{"formula": "hydrogen interstitial (H_i) in a-In-Ga-Zn-O with In:Ga:Zn = 4:1:1", "case": "number of atoms: 174, sample index: 1, Fermi level: CBM, reference: ½H2", "xc": "r²SCAN", "remark": "a learned potential made the glass; not checked against measurements; the trap may ionise in a larger cell; includes a lasting rearrangement of the glass", "E_form at the most stable site (OH beside 2 trapped e⁻, q = -1) [eV]": 0.43}
{"formula": "an O vacancy in amorphous In-Ga oxide (In:Ga = 1:2)", "case": "180-atom sample no. 1, Fermi level at the conduction band minimum, against ½O2", "xc": "DD-PBE0", "remark": "a learned potential made the glass; not checked against measurements", "E_form (q = 0, most stable site) [eV]": 2.60}